N on O's site in a stack of orthorhombic Hf0.5Zr0.5O2 between TiN(111) electrodes, 1.1 Å from the electrode's outer plane at interface 1, at a site bonded to 3 Ti + 1 Zr, 6.3×10¹³ per cm²
functional: r²SCAN
remark: one site in one model; not checked against measurements
formation energy at the metal gate Fermi level, chemical potentials from N2 and O2 molecules: 2.36 eV

oxygen vacancy in TiN(001)/m-HfO2(010)/TiN(001) stack with 3.7 extra O atoms per nm², in m-HfO2, 4.3 Å from the outermost atomic plane of the electrode at interface 2, coordinated by 4 Hf, 9.4×10¹³ cm⁻²
functional: LAK
remark: one site in one model; includes a wider rearrangement of the stack; not checked against measurements
defect formation energy at the electrode Fermi level, referenced to O2 molecules: 5.64 eV
scavenging energy of this site's O into the electrode onto an inner N site, the displaced N moving towards or into the interface (negative if favorable): 6.91 eV
ΔE_scav for O from this site into a N vacancy already present in the electrode (< 0 favourable): 1.46 eV
ΔE_seg of O from this site to the nearer interface (negative = favourable): 3.36 eV

Cl_O in an amorphous-HfO2 stack with TaN(001) electrodes on both sides, N = 8.0×10¹³ cm⁻², 2.0 Å from the electrode's outermost plane at interface 1, site with 3 Hf and 1 Ta bonds
functional: HSE06
remark: one site in one model; not checked against measurements
formation energy at the metal gate Fermi level, chemical potentials from Cl2 and O2 molecules: 4.31 eV

O vacancy in an Mo(110)-electrode stack of (010) m-HfO2 holding 5.6 more O per nm², in m-HfO2, 4.4 Å from the outermost atomic plane of the electrode at interface 1, coordinated by 4 Hf, 9.4×10¹³ cm⁻²
functional: HSE06
remark: one site in one model; not checked against measurements
defect formation energy at the electrode Fermi level, referenced to O2 molecules: 6.32 eV
scavenging energy for moving this site's O to an interstitial site inside the electrode (negative = favourable): 5.82 eV
ΔE_seg of O from this site to the nearer interface (negative = favourable): 2.64 eV

V_O defect in the TiN(001)–a-ZrO2–TiN(001) sandwich, N = 8.6×10¹³ cm⁻², 2.0 Å from the electrode's outermost plane at interface 1, site with 1 Ti and 3 Zr bonds
functional: LAK
remark: one site in one model; not checked against measurements
defect formation energy at the electrode Fermi level, referenced to O2 molecules: 5.57 eV
scavenging energy for moving this site's O to an interstitial site inside the electrode (negative = favourable): 7.53 eV
ΔE_scav for O from this site into a N vacancy already present in the electrode (< 0 favourable): 1.08 eV

vacancy on an O site in a stack of m-HfO2(001) with Ti3AlC(001) electrodes on both sides, in m-HfO2, 7.4 Å from the outermost atomic plane of the electrode at interface 1, coordinated by 3 Hf, 7.5×10¹³ cm⁻²
functional: r²SCAN
remark: one site in one model; not checked against measurements
defect formation energy at the electrode Fermi level, referenced to O2 molecules: 6.82 eV
scavenging energy for moving this site's O to an interstitial site inside the electrode (negative = favourable): 2.66 eV
ΔE_scav for O from this site into a C vacancy already present in the electrode (< 0 favourable): 1.19 eV
ΔE_seg of O from this site to the nearer interface (negative = favourable): 1.24 eV

Mg-for-Al substitution in the Mo(110)/a-Al2O3/Mo(110) stack (excess O: 6.2 nm⁻²), 2.5 Å from the outer electrode plane, interface 1, nearest neighbours 5 O, 8.9×10¹³ per cm²
functional: PBEsol
remark: one site in one model; not checked against measurements
formation energy at the electrode's Fermi level (against hcp Mg and fcc Al): 0.39 eV

interstitial O atom in a symmetric W(110)/amorphous HfO2/W(110) structure, 3.4 Å deep in the electrode from interface 1, areal density 8.8×10¹³ cm⁻²
functional: r²SCAN
remark: one site in one model; includes a wider rearrangement of the stack; not checked against measurements
defect formation energy at the electrode Fermi level, referenced to O2 molecules: 0.17 eV

single missing O atom in a stack of amorphous Al2O3 between two Pt(111) electrodes, within the amorphous Al2O3 layer, d = 3.2 Å from the electrode's outermost plane, interface 1, 3 Al neighbours, 9.9×10¹³ cm^-2
functional: HSE06
remark: one site in one model; the defect moves or rebonds away from this site; includes a wider rearrangement of the stack; run without spin; not checked against measurements
defect formation energy at the electrode Fermi level, referenced to O2 molecules: 2.52 eV
scavenging energy for moving this site's O to an interstitial site inside the electrode (negative = favourable): 3.36 eV
ΔE_seg of O from this site to the nearer interface (negative = favourable): 1.71 eV

O vacancy in a stack of orthorhombic Hf0.5Zr0.5O2 between W(001) electrodes, N = 7.5×10¹³ cm⁻², 2.0 Å from the electrode's outermost plane at interface 1, site with 2 Hf and 1 W bonds
functional: r²SCAN
remark: one site in one model; not checked against measurements
defect formation energy at the electrode Fermi level, referenced to O2 molecules: 5.79 eV
scavenging energy for moving this site's O to an interstitial site inside the electrode (negative = favourable): 5.40 eV
ΔE_seg of O from this site to the nearer interface (negative = favourable): 0.71 eV

O vacancy in amorphous Al2O3 stack with TiN(001) electrodes and 5.2 extra O per nm², N = 8.6×10¹³ cm⁻², 1.9 Å from the electrode's outermost plane at interface 1, site with 2 Al and 1 Ti bonds
functional: PBEsol
remark: one site in one model; includes a wider rearrangement of the stack; not checked against measurements
defect formation energy at the electrode Fermi level, referenced to O2 molecules: 5.33 eV
scavenging energy for moving this site's O to an interstitial site inside the electrode (negative = favourable): 6.88 eV
ΔE_scav for O from this site into a N vacancy already present in the electrode (< 0 favourable): 0.83 eV
ΔE_seg of O from this site to the nearer interface (negative = favourable): 3.72 eV